Calculated properties

We ran GGA-PBE on ordered Mg0.5Zn0.5Bi2O6 (space group Pm) (remark: doubtful: it includes the strain energy of another functional's geometry) and found that its E_form is -1.0 eV per atom. When the neutral S vacancy (V_{S}) in ordered WS0.5Se1.5 (space group P3m1) (supercell size: 24 atoms) is calculated with PBE+D3(BJ), the average outward relaxation of the first-neighbor shell around the defect is -0.047 Å and the largest atomic shift in the host crystal is 0.054 Å. When a neutral P-on-Sb antisite defect (P_{Sb}) in ordered In0.5Ga0.5P0.5Sb0.5 (space group Pmm2) (biaxial ε_∥ = -1.6%, (001) plane in the ordered lattice's basis, cell size 32 atoms) is calculated with GGA-PBE, the average outward relaxation of the first-neighbor shell around the defect is -0.206 Å and the largest atomic shift in the host crystal is 0.212 Å. We ran r2SCAN+D3(BJ) on the neutral Bi vacancy (V_{Bi}) (next to 2 Se and 4 Te) in BiSbSeTe2 (space group P1) (supercell size: 30 atoms) and found that its computed max. energy gap near E_F is 0.445 eV and its computed gap between the highest occupied and lowest unoccupied levels is 0.000 eV. When a neutral Se-on-S antisite defect (Se_{S}) (site 1 of 2) in GeSSe (space group P3m1) (vs. pure elements, 24 atoms/cell) is calculated with LAK (remark: doubtful: it includes the strain energy of another functional's geometry), the energy of formation is 0.4 eV. We ran r²SCAN on a neutral Ag self-interstitial (Ag_{i}) in rock-salt silver chloride (supercell size: 32 atoms, chemical potential limit: Ag-rich) (remark: doubtful: it includes the strain energy of another functional's geometry) and found that its energy of formation is 2.3 eV. When ordered Cs0.5K0.5HF2 (100) (space group I422) (slab thickness = 5.9 Å) is calculated with PBE+D3(BJ) (remark: doubtful: the cells may differ in a second way, such as a distortion that only some of them made, so their differences needn't come from the stated change), the electron affinity χ is 1.2 eV. We ran rev-vdW-DF2 on the (110) surface of TiWGe2Si2 (space group F222) (8.2 Å film) (remark: doubtful: it includes the strain energy of another functional's geometry) and found that its surface energy is 1.9 J m-2. When the neutral Hf vacancy (V_{Hf}) in dihafnium sulfide (space group P63/mmc) (supercell size: 24 atoms, chemical potential limit: S-rich) is calculated with GGA-PBE, the energy of formation is 1.3 eV. When RuFe2Ni (110) (space group P4/mmm) (slab thickness = 6.3 Å) is calculated with GGA-PBE, the net spin moment is 1.8 μB/atom. We ran HSE06@PBE on a slab model of the (010) surface of hafnium oxide (around 8 Å in thickness) and found that its electron affinity χ is 1.6 eV. We ran GGA-PBEsol on CuTe2I (100) (space group P21/c) (slab thickness = 7.9 Å) and found that its computed bandgap is 0.0 eV. Experiment gives bulk CuTe2I (P21/c) an optical gap of 1.2 eV (single crystal, 298 K, spectral reflectance). When Sn substituting for Bi (site 2 of 2) in Pb2Bi2Te5 (space group Cm) (1 in 8) is calculated with rev-vdW-DF2 (remark: doubtful: it includes the strain energy of another functional's geometry), the energy of substitution is 0.1 eV. We ran rVV10 on AuGaSeTe (11-20) (space group R3m) (slab thickness = 8.6 Å) and found that its electron affinity χ is 4.4 eV. When a (11-20) film of GeTe (about 13 Å thick, with Sn for the outermost Ge) is calculated with DFT-LDA, the ionization potential (IP) is 4.4 eV. We ran GLLB-SC on an atomically thin sheet of WSeTe (space group P-3m1) (1-layer) and found that its m_h* (harmonic average over directions) is 0.499 mₑ. We ran DFT-LDA on alpha-quartz silica and found that its cell parameter a is 4.866 Å and its cell length c is 5.365 Å. Measurements on it find a = 4.913, c = 5.405 Å (α-quartz). When the (110) surface of FeCoB (space group Fmmm) (7.1 Å film) is calculated with r²SCAN, the work function φ is 4.3 eV. When a F-for-O substitution (F_{O}) (site 3 of 3) in TiSi2O6 (space group C2) (1 out of 24) is calculated with r²SCAN (remark: doubtful: it includes the strain energy of another functional's geometry), the energy of substitution is 1.3 eV. We ran PBE0@PBE on SiGe2N4 (010) (space group P21/m) (slab thickness = 7.6 Å) and found that its electron affinity χ is 4.2 eV. When VMoO2 (10-10) (space group P-3m1) (slab thickness = 9.5 Å) is calculated with GGA-PBE (remark: doubtful: the cells may differ in a second way, such as a distortion that only some of them made, so their differences needn't come from the stated change), the work function φ is 4.0 eV. When a P-for-S substitution (P_{S}) in NbSSe (space group R3m) (14.3% P doping) is calculated with GGA-PBEsol, the mean density of states in a window of roughly ±0.4 eV centred on E_F is 0.500 states/eV per atom. When ordered In0.5Al1.5O3 (space group R3) is calculated with DFT-LDA, the computed max. energy gap near E_F is 3.718 eV and the computed gap between the highest occupied and lowest unoccupied levels is 3.718 eV. When Sn2GeCSi4O16 (space group C2) is calculated with GGA-PBE, the average electron effective mass is 0.69 mₑ.